First-principles data

With r²SCAN + T-matrix and Boltzmann transport, we obtain for the O vacancy in monoclinic HfO2 (threefold O site, charge +2, no free-carrier scattering, 1e20 defects/cm³, axes a < b < c) (remark: this method missed its lab check on dopants that give free carriers; the defect's scattering is probably a little low; the host's anharmonic force constants fit less well than usual; a lower structure may have been missed; this charge state may not be the stable one) an a-axis phonon thermal conductivity at 300 K of 10.9 W/(m K), a lattice thermal conductivity along the b axis at 300 K of 11.9 W/(m K) and a phonon thermal conductivity normal to the (001) plane at 300 K of 9.38 W/(m K).

Calculations on Er_{Si} in 4H-SiC (space group No. 186) (4H polytype, quasi-cubic (k) Si site, charge -1, no free-carrier scattering, 1e20 defects/cm³, averaged over directions) with HSE06 (partly with r²SCAN force constants) + T-matrix and Boltzmann transport (remark: the same calculation in r2SCAN missed its lab check on dopants that give free carriers; the defect's scattering is probably a little low; from a small supercell, whose images affect the defect strongly) yield a lattice thermal conductivity at 300 K with defect scattering from force-constant changes only of 215 W/(m K).

With r²SCAN + T-matrix and Boltzmann transport, we obtain for Al_{In} in InAs (neutral) (remark: this method missed its lab check; the host's gap nearly or wholly closes in this functional) a lattice thermal conductivity at 300 K for a defect concentration of 1 × 10¹⁷ cm⁻³ of 24.2 W/(m K), a lattice thermal conductivity κ_L (300 K, 1e18 defects/cm³) of 24.1 W/(m K), a lattice heat conductivity for 1 × 10¹⁹ defects per cubic centimeter at 300 K of 23.2 W/(m K), a κ_latt(300 K) at a defect concentration of 1×10²⁰ cm⁻³ of 18.3 W/(m K) and a lattice thermal conductivity (LTC) with 1 × 10^21 defects/cm^3 at T = 300 K of 8.93 W/(m K).

With r²SCAN + T-matrix and Boltzmann transport, we obtain for the Al vacancy in B3 AlP (charge -3, no free-carrier scattering, 1e20 defects/cm³) (remark: this method missed its lab check on dopants that give free carriers; the defect's scattering is probably a little low; the change in the bonds probably reaches beyond the atoms calculated; a lower structure may have been missed; this charge state may not be the stable one) a LTC at 300 K with a 20 nm boundary MFP of 9.78 W/(m K), a LTC at 300 K with a 100 nm boundary MFP of 17.9 W/(m K) and a LTC at 300 K with a 1000 nm boundary MFP of 29.5 W/(m K).

With PBEsol (partly with r²SCAN force constants) + T-matrix and Boltzmann transport, we obtain for P_{Mg} in MgO (charge +1, no free-carrier scattering, 1e20 defects/cm³) (remark: the same calculation in r2SCAN missed its lab check on dopants that give free carriers; the defect's scattering is probably a little low) a LTC at 300 K with a 20 nm boundary MFP of 16.1 W/(m K), a LTC at 300 K with a 100 nm boundary MFP of 24.7 W/(m K) and a LTC at 300 K with a 1000 nm boundary MFP of 33.0 W/(m K).

With r²SCAN + T-matrix and Boltzmann transport, we obtain for H on C's site in C (space group Fd-3m) (neutral, 1 unpaired electron, H relaxed off the site, 1e20 defects/cm³) (remark: this method missed its lab check; leaves out scattering by the defect's spin or reorientation) a lattice thermal conductivity at 300 K with defect scattering from the mass difference only of 1660 W/(m K) and a lattice thermal conductivity at 300 K with defect scattering from force-constant changes only of 635 W/(m K).

Calculations on P_{O} in bixbyite In2O3 (charge +1, P relaxed off the site, no free-carrier scattering, 1e20 defects/cm³) with HSE06 (partly with r²SCAN force constants) + T-matrix and Boltzmann transport (remark: the same calculation in r2SCAN missed its lab check on dopants that give free carriers; the defect's scattering is probably a little low) yield a LTC at 300 K with a 20 nm boundary MFP of 3.24 W/(m K), a LTC at 300 K with a 100 nm boundary MFP of 4.98 W/(m K) and a LTC at 300 K with a 1000 nm boundary MFP of 8.06 W/(m K).

With r²SCAN + T-matrix and Boltzmann transport, we obtain for Ca_{Ga} in GaAs (charge -1, no free-carrier scattering) (remark: this method missed its lab check on dopants that give free carriers; the defect's scattering is probably a little low) a lattice thermal conductivity at 300 K for a defect concentration of 1 × 10¹⁷ cm⁻³ of 42.4 W/(m K), a lattice thermal conductivity κ_L (300 K, 1e18 defects/cm³) of 40.9 W/(m K), a lattice heat conductivity for 1 × 10¹⁹ defects per cubic centimeter at 300 K of 34.2 W/(m K), a κ_latt(300 K) at a defect concentration of 1×10²⁰ cm⁻³ of 20.4 W/(m K) and a lattice thermal conductivity (LTC) with 1 × 10^21 defects/cm^3 at T = 300 K of 8.12 W/(m K).

With PBEsol (partly with r²SCAN force constants) + T-matrix and Boltzmann transport, we obtain for Ta on Al's site in wurtzite AlN (space group P63mc) (neutral, 2 unpaired electrons, averaged over directions) (remark: the same calculation in r2SCAN missed its lab check; leaves out scattering by the defect's spin or reorientation) a lattice thermal conductivity at 300 K for a defect concentration of 1 × 10¹⁷ cm⁻³ of 309 W/(m K), a lattice thermal conductivity κ_L (300 K, 1e18 defects/cm³) of 287 W/(m K), a lattice heat conductivity for 1 × 10¹⁹ defects per cubic centimeter at 300 K of 215 W/(m K), a κ_latt(300 K) at a defect concentration of 1×10²⁰ cm⁻³ of 94.7 W/(m K) and a lattice thermal conductivity (LTC) with 1 × 10^21 defects/cm^3 at T = 300 K of 24.6 W/(m K).

Calculations on Si_{In} in InP (charge +1, no free-carrier scattering) with PBEsol (partly with r²SCAN force constants) + T-matrix and Boltzmann transport (remark: the same calculation in r2SCAN missed its lab check on dopants that give free carriers; the defect's scattering is probably a little low) yield a lattice thermal conductivity at 300 K for a defect concentration of 1 × 10¹⁷ cm⁻³ of 51.0 W/(m K), a lattice thermal conductivity κ_L (300 K, 1e18 defects/cm³) of 50.3 W/(m K), a lattice heat conductivity for 1 × 10¹⁹ defects per cubic centimeter at 300 K of 44.4 W/(m K), a κ_latt(300 K) at a defect concentration of 1×10²⁰ cm⁻³ of 26.2 W/(m K) and a lattice thermal conductivity (LTC) with 1 × 10^21 defects/cm^3 at T = 300 K of 11.0 W/(m K).

With PBEsol (partly with r²SCAN force constants) + T-matrix and Boltzmann transport, we obtain for Ca on Al's site in alpha-Al2O3 (space group R-3c) (charge -1, no free-carrier scattering, 1e20 defects/cm³, averaged over directions) (remark: the same calculation in r2SCAN missed its lab check on dopants that give free carriers; the defect's scattering is probably a little low) a LTC at 300 K with a 20 nm boundary MFP of 10.8 W/(m K), a LTC at 300 K with a 100 nm boundary MFP of 17.0 W/(m K) and a LTC at 300 K with a 1000 nm boundary MFP of 24.8 W/(m K).

Calculations on Se_{As} in c-BAs (charge +1, no free-carrier scattering) with PBEsol (partly with r²SCAN force constants) + T-matrix and Boltzmann transport (remark: the same calculation in r2SCAN missed its lab check on dopants that give free carriers) yield a lattice thermal conductivity at 300 K for a defect concentration of 1 × 10¹⁷ cm⁻³ of 1250 W/(m K), a lattice thermal conductivity κ_L (300 K, 1e18 defects/cm³) of 1250 W/(m K), a lattice heat conductivity for 1 × 10¹⁹ defects per cubic centimeter at 300 K of 1160 W/(m K), a κ_latt(300 K) at a defect concentration of 1×10²⁰ cm⁻³ of 758 W/(m K) and a lattice thermal conductivity (LTC) with 1 × 10^21 defects/cm^3 at T = 300 K of 270 W/(m K).

Calculations on N_{O} in rutile GeO2 (neutral, 1 unpaired electron, 1e20 defects/cm³, averaged over directions) with r²SCAN + T-matrix and Boltzmann transport (remark: this method missed its lab check; leaves out scattering by the defect's spin or reorientation) yield a lattice thermal conductivity at 300 K with defect scattering from the mass difference only of 53.5 W/(m K) and a lattice thermal conductivity at 300 K with defect scattering from force-constant changes only of 52.2 W/(m K).

With r²SCAN + T-matrix and Boltzmann transport, we obtain for interstitial Cu in wurtzite ZnO (space group P63mc) (charge +1, no free-carrier scattering, 1e20 defects/cm³, averaged over directions) (remark: this method missed its lab check on dopants that give free carriers; the defect's scattering is probably a little low) a lattice thermal conductivity at 300 K with defect scattering from force-constant changes only (defect mass neglected) of 28.1 W/(m K).

Calculations on Ti on Ga's site in β-Ga2O3 (space group C2/m) (octahedral Ga site, charge +1, no free-carrier scattering, averaged over directions) with r²SCAN + T-matrix and Boltzmann transport (remark: this method missed its lab check on dopants that give free carriers; the defect's scattering is probably a little low; the change in the bonds probably reaches beyond the atoms calculated) yield a lattice thermal conductivity at 300 K for a defect concentration of 1 × 10¹⁷ cm⁻³ of 18.7 W/(m K), a lattice thermal conductivity κ_L (300 K, 1e18 defects/cm³) of 18.7 W/(m K), a lattice heat conductivity for 1 × 10¹⁹ defects per cubic centimeter at 300 K of 18.6 W/(m K), a κ_latt(300 K) at a defect concentration of 1×10²⁰ cm⁻³ of 17.9 W/(m K) and a lattice thermal conductivity (LTC) with 1 × 10^21 defects/cm^3 at T = 300 K of 14.0 W/(m K).

Calculations on Y_{Zn} in GaInZnO4 (space group No. 160) (ordered model, charge +1, no free-carrier scattering, 1e20 defects/cm³, averaged over directions) with HSE06 (partly with r²SCAN force constants) + T-matrix and Boltzmann transport (remark: the same calculation in r2SCAN missed its lab check on dopants that give free carriers; the defect's scattering is probably a little low; the real, disordered material conducts heat much less well) yield a LTC at 300 K with a 20 nm boundary MFP of 5.33 W/(m K), a LTC at 300 K with a 100 nm boundary MFP of 9.04 W/(m K) and a LTC at 300 K with a 1000 nm boundary MFP of 14.8 W/(m K).